Calculated properties

ordered PbMo<sub>0.5</sub>W<sub>0.5</sub>O<sub>4</sub> [I-4]; PBEsol; formation enthalpy -1.93 eV atom⁻¹